Computed values

optB88-vdW//rev-vdW-DF2 gives conversion of the ring species cyclo[C(CH2CH3)CH2CH2CH2CH2CH2]* to cyclo[C(CH2CH3)CH2CH2CH2CH2CH]* with release of H* onto Ru(10-11) (remark: not checked against measurements) a ΔE_rxn (species adsorbed separately) of -0.59 eV.

r2SCAN+rVV10 predicts that the etch step (*Ge)2(*GeH)GeH + CF3(g) → (*Ge)2(*GeH)Ge• + CHF3(g) (CF3• taking H) on H-Ge(100) surface (2×1, 1 H on each dimer atom) (1.28 nm² cell) (remark: not checked against measurements) has an overall reaction energy (isolated reactants to isolated products) of -1.47 eV, an E(adsorbed products) − E(separated reactants) of -1.65 eV and an energy required to desorb the volatile reaction product of 0.18 eV.

optB88-vdW//rev-vdW-DF2 predicts that the reaction Mo((CH3)3CNH)((CH3)3CN)(NH3)* → Mo((CH3)3CN)2(NH3)* + H* on Mo/N-terminated β-Mo2N(001) (remark: this method puts whole depositions too far uphill; the program warned about an electronic state) has a ΔE_rxn (species adsorbed separately) of -0.12 eV.

rev-vdW-DF2 predicts that the reaction of Ti(N(CH3)2)2Cl2* with AlH(CH3)2* to form Ti(N(CH3)2)2Cl* and AlH(CH3)2Cl* on Al-terminated Al3Ti(110) (remark: this method puts whole depositions too far uphill) has a ΔE_rxn (species adsorbed separately) of 0.04 eV.

RPBE//rev-vdW-DF2 predicts that the reaction BI* → B* + I* on Cu(111) (remark: not checked against measurements) has a ΔE_rxn (species adsorbed separately) of 0.63 eV.

rev-vdW-DF2 gives the reaction NbH3(Cp)* → NbH3* + (Cp)* on Si-terminated NbSi2(10-12) (remark: this method puts whole depositions too far uphill; the surface itself rearranges) a ΔE_rxn (species adsorbed separately) of 1.62 eV.

rev-vdW-DF2 gives SiH2Cl* ⟶ SiH2* + Cl* at the Si-terminated (011) facet of IrSi (lattice constants b < a < c) (remark: not checked against measurements) a ΔE_rxn (species adsorbed separately) of -0.28 eV.

optB88-vdW//r2SCAN+rVV10 gives the reaction MoCl5 → MoCl4* + Cl* at a full inhibitor layer of methanethiol (bound by MeSH → CH3S* + ½ H2; 7.8 per nm²), less one molecule per cell, on pristine Mo(110) (1.54 nm² cell) (remark: not checked against measurements; the inhibitors move aside, over an unknown barrier) an energy of the adsorbed products relative to the separated reactants of -1.31 eV.

r2SCAN+rVV10 predicts that the reaction [C4H9S]* + MoOCl4 → Cl* + [C4H9S]MoOCl3 at a full inhibitor layer of butanethiol (bound by BuSH → C4H9S* + ½ H2; 5.6 per nm²) on clean (100)-oriented TiN surface (1.78 nm² cell) (remark: not checked against measurements; in the adsorbed product the ligand only bridges to the surface; other bonds change too; the reference layer relaxed to a lower form) has an energy of the adsorbed products relative to the separated reactants of -0.39 eV.

optB88-vdW//rev-vdW-DF2 gives the Ir(111) surface reaction between an adsorbed hfac ligand and CH3OH* that produces H(hfac)* and CH3O* (Hhfac: hexafluoroacetylacetone (enol), hfac: hexafluoroacetylacetonate) (remark: not checked against measurements) a ΔE_rxn (species adsorbed separately) of 0.15 eV.

rev-vdW-DF2 predicts that the elementary step CH3CCHCCH* → CH3CCHC* + CH* on NiSi(111) with mixed Ni/Si termination (remark: not checked against measurements) has a ΔE_rxn (species adsorbed separately) of 0.33 eV.

rev-vdW-DF2 predicts that the reaction CHCC* → CH* + C2* on Ni-terminated δ-Ni2Si(100) (axes b < a < c) (remark: not checked against measurements) has a ΔE_rxn (species adsorbed separately) of 0.44 eV.

RPBE//rev-vdW-DF2 gives the surface reaction CCCC_ads → CCC_ads + C_ads on Si-terminated MoSi2(112) in the tetragonal phase (remark: not checked against measurements; the surface itself rearranges) a ΔE_rxn (species adsorbed separately) of 0.27 eV.

r2SCAN+rVV10 predicts that the reaction [C4H10O3P]* + Mo(CO)6 → [C4H10O3P]Mo(CO)5* + CO at a full inhibitor layer of butylphosphonic acid (bound by BuPO3H2 + OH* → PC4H10O3* + H2O; 5.4 per nm²), less one molecule per cell, on amorphous Al2O3 with 7.2 OH per nm² (1.11 nm² cell) (remark: not checked against measurements; one patch of a glass that a learned potential made; the reference layer relaxed to a lower form; the slab has a lower form) has an energy of the adsorbed products relative to the separated reactants of 1.20 eV and an overall reaction energy, separated reactants to separated products of 1.20 eV.

rev-vdW-DF2 gives the reaction Rh(acac)(cod)* + O* → Rh(acac)* + cyclo[CH(O)CH2CH2CHCHCH2CH2CH]* on Rh(211) (acac: acetylacetonate, cod: 1,5-cyclooctadiene) (remark: this method puts whole depositions too far uphill) a ΔE_rxn (species adsorbed separately) of -0.40 eV.

r2SCAN+rVV10 gives the reaction Cl* + H* → HCl(g) (recombinative desorption) at the two atoms of one dimer (Si-Cl and Si-H) on H-covered silicon (001) surface with 2×1 periodicity, apart from the reaction site, containing one Ga atom in the nearest like top-layer site not bonded to the reaction site (no H on Ga, 2.36 nm² cell) (remark: not checked against measurements) a ΔE to the non-interacting products (reaction energy) of 3.03 eV, a surface reaction energy excluding product desorption of 2.79 eV and an E_des (product) of 0.24 eV.

optB88-vdW//r2SCAN+rVV10 gives the reaction pyrrole → NC4H4* + H* (by N-H scission) on amorphous HfO2 with 6.7 OH per nm² (1.19 nm² cell) (remark: not checked against measurements; one patch of a glass that a learned potential made) a reaction energy before product desorption, relative to the separated reactants, with the surface annealed of -0.61 eV.

RPBE//r2SCAN+rVV10 gives the etch step (*Si)GeF3 + *Si-F → *Si + *Si + GeF4(g) (GeF4 leaving, with a neighbour's F; once the site has reacted with 2 F2; Ge in place of the reacting Si atom) on Si(100)-(2×1) slab fully F-capped at the dimers, one F per dimer atom (1.18 nm² cell) (remark: not checked against measurements) a reaction energy excluding product desorption of 1.26 eV.

optB88-vdW//rev-vdW-DF2 predicts that the reaction CH2CH* → CH2* + CH* on Si/Ti-terminated C54-TiSi2(131) (axes a < b < c) (remark: not checked against measurements) has a ΔE_rxn (species adsorbed separately) of -0.13 eV.

ωB97M-V//r2SCAN+rVV10 gives the reaction O-H* + HfCl4 → O-HfCl3* + HCl at a full inhibitor layer of (3-aminopropyl)triethoxysilane (bound by APTES + H* → SiC7H18NO2* + C2H6O; 1.4 per nm²) on amorphous SiO2 with 4.1 OH/nm² (1.45 nm² cell) (remark: not checked against measurements; one patch of a glass that a learned potential made; the slab has a lower form) an overall reaction energy, separated reactants to separated products of -0.70 eV.

optB88-vdW//rev-vdW-DF2 predicts that the reaction Ta(NH2)F4* → Ta(NH)F4* + H* on N-terminated ε-TaN(10-11) (remark: this method puts whole depositions too far uphill) has a ΔE_rxn (species adsorbed separately) of -0.92 eV.

rev-vdW-DF2 predicts that AlFI* → AlI* + F* on Al/Ir-terminated IrAl(110) (remark: this method puts whole depositions too far uphill) has a ΔE_rxn (species adsorbed separately) of 0.90 eV.

rev-vdW-DF2//r2SCAN+rVV10 predicts that the reaction AsH3(g) → AsH2* + H* (dissociative adsorption; AsH2 goes to the Si atom and H to the P atom) at the two atoms of one dimer (bare Si and bare P) on clean Si(001)-(2×1) (2.36 nm² cell) (remark: not checked against measurements) has an energy change on going from the separated reactants to the product of -1.54 eV.

rev-vdW-DF2 predicts that CH3CH2CH2(ads) → CH3CHCH2(ads) + H(ads) on the W(110) surface (remark: not checked against measurements) has a ΔE_rxn (species adsorbed separately) of -0.60 eV.